DFT results

Compound  Case  Functional  Remark  Result
bare (0001)-oriented Ru  band of the Mo-Cl stretch of Cl bonded to Mo (mixed with the Ru-O stretch of O bonded to Mo and Ru; one mode per cell) at the reacting site after the step MoO2Cl2 → MoO2Cl* + Cl*, in-plane cell area of 1.0 nm²  GGA-PBEsol  such values missed their lab check in r2SCAN+rVV10; the product may have lower forms  harmonic frequency 408 cm-1
electron-impact ion-pair formation from gas-phase ZrHF<sub>3</sub> giving ZrHF<sub>2</sub>⁺ and F⁻  -  B2GP-PLYP-D3(BJ)//ωB97X-D3(BJ)  not checked against measurements  thermochemical reaction threshold ΔE(0 K) 11.21 eV
reaction Ni(Me-amd)2(g) + 2 Al(CH3)3(g) → Ni(s) + 2 Al(Me-amd)(CH3)2(g) + 1/3 C2H2(g) + 4/3 CH4(g)  Me-amd: N,N'-dimethylacetamidinate  r2SCAN+rVV10//rev-vdW-DF2  this method missed its lab check, putting depositions too far uphill  electronic contribution to the reaction energy -3.91 eV; thermodynamic driving force as ΔG of reaction at 200 °C, each gas at 1 bar -4.08 eV; thermodynamic driving force as ΔG of reaction at 300 °C, each gas at 1 bar -4.13 eV; thermodynamic driving force as ΔG of reaction at 400 °C, each gas at 1 bar -4.17 eV
surface step SiF(ads) → F(ads) + Si(ads) on CoSi<sub>2</sub>(111) with Si termination  -  rev-vdW-DF2  not checked against measurements  ΔE<sub>rxn</sub> (species adsorbed separately) 0.37 eV
bare (110) face of molybdenum  MoOCl4 adsorbed on a full inhibitor layer of acetylacetone (enol) (bound by Hacac → C5H7O2* + ½ H2; 3.3 per nm²), A = 1.54 nm² per cell  transition-state theory on rev-vdW-DF2//r2SCAN+rVV10  not checked against measurements; each molecule is taken to wait as the bound ion; the adsorbed precursor is ionized, so this holds only at about one per cell; with estimated vibrations  k<sub>B</sub> T² d ln k<sub>des</sub>/dT for molecular desorption at 400 °C 1.55 eV; log10[k<sub>des</sub>,mol (s⁻¹)] at 250 °C 1.7; log10[k<sub>des</sub>,mol (s⁻¹)] at 400 °C 5.0; log10[k<sub>des</sub>,mol (s⁻¹)] at 550 °C 7.1
dimerized Si(100) (2×1) fully covered by OH/H pairs, one per dimer, with the OH groups in line along one side of the row  surface O atom (bonded to H and Si, and to Al of the adsorbate; donating an H bond to O; level with the adsorbate-free surface's top heavy atom) beside intact adsorbed AlMe2(OiPr), areal coverage of 0.85 per square nanometer  PBEsol ΔSCF on r2SCAN+rVV10 geometries  its lab check passed, but had no case like this  O 1s core-level binding energy (CLBE, from the surface's pre-adsorption vacuum level, aligned to one measured peak) 537.44 eV
amorphous indium gallium zinc oxide with an atomic ratio of In:Ga:Zn = 5:1:3  Zn atom (bonded to 5 O; 2.24 Å from the defect) at an O vacancy (charge +2; the missing O was bonded to 2 In and 1 Zn; nearest metals Zn at 2.2 Å, In at 2.3 Å, In at 2.7 Å, Zn at 3.2 Å and In at 3.3 Å)  r²SCAN  such values missed their lab check; a learned potential made the glass  ⁶⁷Zn quadrupolar coupling constant C_Q -23.0 MHz; EFG asymmetry parameter η 0.14
wurtzite AlN with Sc on 8.33% of the cation sites  stress-free, one quasi-random Al44Sc4N48 cell  GGA-PBEsol  the same calculation in r2SCAN+rVV10 missed its lab check  kt2 (electromechanical coupling) 10.4 %
gaseous S3⁺  doublet, rearranged, cation of: trisulfur  ωB97X-D3(BJ)  -  zero point energy (ZPE) 0.095 eV
the gas-phase reaction SiHCl3 → SiHCl2 + Cl  -  ωB97M(2)//PBE0-D3(BJ)  not checked against measurements  enthalpy change for the reaction at 298 K 463.4 kJ mol⁻¹
tetragonal P42/nmc HfO<sub>2</sub> with Co substituting 6.25% of the cation sites and charge-compensating vacancies on 3.12% of the O sites  relaxed lattice parameters and positions (zero stress), one Hf<sub>30</sub>Co<sub>2</sub>O<sub>62</sub> SQS, no configurational averaging  r2SCAN+rVV10  the tetragonal cell is distorted, and is tetragonal only on average  mass density ρ 10.214 g/cc; effective frequency of the polar lattice vibrations 235 cm-1
amorphous SiO2 with 4.1 OH per nm²  reaction O-H* + Mo(cht)(CO)3 → O-Mo(CO)3(cht·H)* (Mo(cht)(CO)3 = tricarbonyl(cycloheptatriene)molybdenum) at a full inhibitor layer of trimethoxy(propyl)silane (bound by Si(nPr)(OMe)3 + H* → SiC5H13O2* + CH4O; 2.8 per nm²), less one molecule per cell,, 1.45 nm² cell, gas at 10 Pa  transition-state theory on ωB97M-V//r2SCAN+rVV10  not checked against measurements; an unconfirmed saddle; one patch of a glass that a learned potential made; the product can fall back, so it assumes a further step that takes 1 s; the slab has a lower form; with estimated vibrations  log10 of the site-normalised net rate (s⁻¹) at 150 °C, parallel reactions not considered -7.7; log10 of the site-normalised net rate (s⁻¹) at 250 °C, parallel reactions not considered -8.8; log10 of the site-normalised net rate (s⁻¹) at 350 °C, parallel reactions not considered -9.7
the reaction NH3* → NH2* + H* on Ir(111) precovered with 1.2 (MeCp) per nm²  1.61 nm² cell  optB88-vdW//rev-vdW-DF2  the same calculation in rev-vdW-DF2 missed its lab check on clean surfaces' barriers; any barrier to entering the layer is left out  transition-state energy relative to the gas-phase reactant 0.19 eV
dissociative ionization of gas-phase WSCl by electron impact to give WS⁺ + Cl + 2e⁻  -  CCSD(T)//ωB97X-D3(BJ)  not checked against measurements  thermochemical reaction threshold ΔE(0 K) 12.12 eV
splitting of chemisorbed or physisorbed CCCCC into CCC* + C2* on aluminum-terminated θ-CuAl<sub>2</sub>(001)  -  rev-vdW-DF2  the surface itself rearranges  stretched C–C distance of the dissociating bond in the transition state 2.26 angstrom; ν‡ (magnitude of the imaginary frequency, fixed slab) 272 cm-1; net Bader charge of the adsorbate at the transition state -4.71 e; ZPE(TS) − ZPE(reactant state) -0.04 eV
low-density amorphous InGaZnO<sub>4</sub> (5.24 g/cm³)  In atom (bonded to 5 O; 2.71 Å from the defect) at interstitial H (charge -1; as a hydroxyl; nearest metals Zn at 2.5 Å, In at 2.7 Å, In at 2.7 Å, Zn at 3.1 Å and In at 3.3 Å)  r²SCAN  not checked against measurements; a learned potential made the glass; it may ionize in a larger cell; metals trap two of the electrons, and in HSE06 such forms are almost never as stable as charge +1; includes a lasting rearrangement of the glass; without the cell's charged background, about 0.2 eV higher per unit of positive charge; with the core hole its sign may differ  initial-state contribution to the In 1s binding energy shift from the average over In atoms in the defect-free film -0.13 eV; ΔE<sub>B</sub>(In 1s, initial state) with respect to the same site in the defect-free cell -0.51 eV